{"formula": "amorphous multicomponent oxide with In, Ga and Zn cations in a mole ratio of 1:1:2", "case": "Ga atom (bonded to 4 O; 3.57 Å from the defect) at an O vacancy (charge 0; the missing O was bonded to 2 Ga and 1 Zn; nearest metals Ga at 1.5 Å, Ga at 1.7 Å, Zn at 2.0 Å, Zn at 3.5 Å and Ga at 3.6 Å)", "xc": "r2SCAN", "remark": "such values missed their lab check; a learned potential made the glass", "⁷¹Ga QCC (C_Q) [MHz]": 13.2, "η (EFG)": 0.49}
{"formula": "amorphous Ga-Zn mixed oxide with a molar Ga-to-Zn ratio of 1:1", "case": "Ga atom (bonded to 5 O; to 4 O without the defect; 3.22 Å from the defect) at interstitial H (charge -1; as a hydroxyl; nearest metals Ga at 2.4 Å, Ga at 2.6 Å, Zn at 2.7 Å, Ga at 2.8 Å and Ga at 2.8 Å)", "xc": "LAK on r²SCAN geometries", "remark": "such values missed their lab check; a learned potential made the glass; metals trap two of the electrons; the sign means little, as η is near 1", "⁷¹Ga QCC (C_Q) [MHz]": 17.4}
{"formula": "amorphous multicomponent oxide with In, Ga and Zn cations in a mole ratio of 1:3:6", "case": "Ga atom (bonded to 4 O; 3.32 Å from the defect) at an O vacancy holding one H (charge +1; as H on metal; the missing O was bonded to 4 Zn; nearest metals Zn at 2.0 Å, Zn at 2.0 Å, Zn at 2.9 Å, Zn at 2.9 Å and Zn at 3.3 Å)", "xc": "HSE06 on r²SCAN geometries", "remark": "such values missed their lab check; a learned potential made the glass", "⁷¹Ga QCC (C_Q) [MHz]": 18.3}
{"formula": "amorphous multicomponent oxide with In, Ga and Zn cations in a mole ratio of 4:1:1", "case": "Ga atom (bonded to 4 O; 3.14 Å from the defect) at interstitial H (charge -1; as H on metal; nearest metals Ga at 1.6 Å, Zn at 1.8 Å, In at 2.5 Å, Zn at 2.7 Å and Ga at 3.1 Å)", "xc": "LAK on r²SCAN geometries", "remark": "such values missed their lab check; a learned potential made the glass; usually not the lowest form at this charge; includes a lasting rearrangement of the glass; the sign means little, as η is near 1", "⁷¹Ga QCC (C_Q) [MHz]": 12.0}